Calculated properties

## Na2CuGaO4 [P2/m, No. 10]
r²SCAN+U with the gap of HSE06, with independent particles results
film k at 365 nm: 1.28
film refractive index at 365 nm: 2.67